First-principles data

compound  case  theory  N↑ − N↓ summed over all Hf atoms [electrons]  N↑ − N↓ summed over all N atoms [electrons]  N↑ − N↓ summed over all O atoms [electrons]  N↑ − N↓ summed over all Zr atoms [electrons]
monoclinic HfO2  complex of a N interstitial and Zr substituting for Hf, charge state +2, total spin 1/2, approximate point group C1  PBEsol on HSE06 geometries  0.04  0.61  0.36  -0.01